[DD-r²SCANH] monoclinic Sr5N2Se2 (space group C2/m): calculated band gap = 1.9 eV
[DFT-HSE06] Ca2ScBiO6 (space group P21/c), (010) surface, 11.5 Å film: surface energy γ = 1.2 J/m^2
[mBEEF] orthorhombic LaCoGe2Si (space group Fmm2): mean atomic volume = 17 Å^3/atom
[DFT-HSE06] orthorhombic Cu3AgO4 (space group Fmmm): ΔE_f = -0.3 eV per atom